We ran DFT (PBE) on Zn₄CdSe₅ (I-4m2) (+1.2% biaxial strain in the (001) plane) and found that its strain normal to the (001) plane is -1.422 %. We ran DFT (PBE) on HfGeSi₄N₈ (I-4) (-4.5% biaxial strain in the (001) plane) and found that its strain normal to the (001) plane is 6.577 %. We ran DFT (PBEsol) on chalcopyrite zinc silicon arsenide (-2% biaxial strain in the (001) plane) and found that its strain normal to the (001) plane is 1.940 %. We ran DFT (PBEsol) on Na3VO4 (I-42m) (+0.8% biaxial strain in the (001) plane) and found that its strain normal to the (001) plane is -1.070 %.